crystal  symmetry  system  method  result
CdSnS2  P63mc  -  HSE06  calculated minimum vertical band gap 2.046 eV
hexagonal Sc3NiAl3Si2  P-62m  (10-10) facet, 5.7 Å thin film  PBEsol  surface energy 1.61 J/m^2
MgSc4Ag  -  slab model of the (101) surface, roughly 13 Å in thickness, outermost Sc sites occupied by Y  vdW-DF-C09  N(E) within ~0.2 eV of E_F 1.607 states/eV per atom
orthorhombic Ir2Ni  Immm  (100) facet, 12.1 Å thin film  optB88-vdW  E_vac − E_F 4.85 eV
M-type gadolinium tantalate  -  (110) facet, 9.6 Å thin film  N12  largest atomic spin magnetic moment 6.751 Bohr magnetons
hexagonal MnFeCo6Ni6  P-6  -  PBEsol+DMFT  largest lasting magnetic moment of any d shell in the paramagnetic regime 3.335 Bohr magnetons; maximum equal-time d-shell moment 3.547 Bohr magnetons
Sc4ZrPd5  P4/mmm  -  MACE-MPA-0 (machine-learned potential)  shear modulus (VRH average) 29.71 GPa; Young's modulus (Voigt–Reuss–Hill average) 81.41 GPa; second-order elastic constant C11 128.2 GPa; second-order elastic constant C12 83.93 GPa; second-order elastic constant C13 95.25 GPa; second-order elastic constant C33 139.2 GPa
orthorhombic LaYAuSi3  Fmmm  -  r2SCAN  lattice parameter along the a axis 8.211 angstrom; b-axis lattice constant 8.660 angstrom; lattice constant c 14.30 angstrom